Simulation summary

We ran SevenNet-0 (machine-learned potential) on LaYTa2O8 (P2) (1 + 1 superlattice) and found that its atomic volume is 13.4 A^3/atom.